EuGaBO₄ (P6₃)
functional: r2SCAN+U, with Eu²⁺ and U = 5 eV
lowest empty 4f level in r2SCAN+U: 12.5 eV
energy position of the topmost occupied 4f state from r²SCAN+U: 2.0 eV

HfSCl (Pmmn)
functional: r2SCAN+rVV10
enthalpy of formation: -1.91 eV atom⁻¹

Ta2Fe3Si (P63/mmc)
functional: DFT (r2SCAN)
D_calc: 11.71 g/cm³
energy of cohesion: 6.14 eV atom⁻¹
total density of states (TDOS) at E_F: 0.978 per eV per atom

Ra₂BaPoO₆ (Fm3̄m)
functional: hybrid DFT (HSE06)
calculated energy band gap: 3.78 eV

KCo₄Se₄ (I4/mmm)
functional: DFT (r2SCAN)
D_calc: 5.24 g/cm³
energy of cohesion: 3.75 eV atom⁻¹
total density of states (TDOS) at E_F: 0.33 per eV per atom

BaZr(BO₃)₂ (R3̄m)
functional: r2SCANh
magnetic moment per atom: 0.00 μ_B/atom

NaLu₂OF₅ (P1)
functional: DFT (r2SCAN)
magnetic moment per atom: 0.00 μ_B/atom

LuHgF₃ (Pm3̄m)
functional: hybrid DFT (HSE06)
calculated lowest direct bandgap: 4.34 eV